{"compound": "tetragonal NbRh₃In₂", "space_group": "P4/mmm, No. 123", "method": "HSE12s", "density of states within about 0.4 eV of the Fermi level [states/eV per atom]": 0.424}
{"compound": "CaLa5Au6", "space_group": "C2/m", "system": "neutral Ca interstitial, 24-atom cell", "method": "r2SCAN+SOC", "density of states within about 0.4 eV of the Fermi level [states/eV per atom]": 0.739}
{"compound": "hexagonal SrRh₆GeAs₃", "space_group": "P6̄m2, No. 187", "system": "neutral native strontium interstitial (Srᵢ), calculated in a cell of 33 atoms", "method": "HSE06 hybrid DFT", "density of states within about 0.4 eV of the Fermi level [states/eV per atom]": 0.335}
{"compound": "hexagonal Ti₃AlC₂", "space_group": "P6₃/mmc, No. 194", "system": "aluminum-site lithium (Li_Al), substitution level 1/8", "method": "HSE12s", "density of states within about 0.4 eV of the Fermi level [states/eV per atom]": 0.291}